When antipolar orthorhombic (Pbca) HfO2 doped with 6.25 cat.% Er, charge-compensated by oxygen vacancies on 1.56% of the O sites (epitaxially strained to the (001) plane of the polar phase at +2% biaxial strain, in its own lowest-energy orientation, single Hf30Er2O63 SQS) is calculated with r2SCAN meta-GGA (remark: not checked against measurements), the energy relative to the polar Pca21 film is -19.2 meV per formula unit.

We ran r2SCAN+rVV10 on antipolar orthorhombic (Pbca) HfO2 doped with 6.25 cat.% Y, charge-compensated by oxygen vacancies on 1.56% of the O sites (epitaxially strained to the (111) plane of the polar phase at +2% biaxial strain, in its own lowest-energy orientation, single Hf30Y2O63 SQS) (remark: not checked against measurements) and found that its energy relative to the polar Pca21 film is -10.0 meV per formula unit.

We ran HSE06 on r2SCAN+rVV10 geometries on antipolar orthorhombic (Pbca) Hf0.5Zr0.5O2 doped with 3.12 cat.% Ba, charge-compensated by oxygen vacancies on 1.56% of the O sites (epitaxially strained to the (001) plane of the polar phase at -3% biaxial strain, in its own lowest-energy orientation, single Zr16Hf15BaO63 SQS) (remark: not checked against measurements) and found that its energy relative to the polar Pca21 film is -85.9 meV per formula unit.

When tetragonal (P42/nmc) ZrO2 with Nd on 6.25% of the cation sites and compensating vacancies on 1.56% of the O sites (clamped to the polar phase's (111) plane at -2% biaxial strain, in its own lowest orientation, one quasi-random Zr30Nd2O63 cell) is calculated with r2SCAN+rVV10 (remark: this method missed its lab check), the energy relative to the polar Pca21 film is -14.1 meV per formula unit.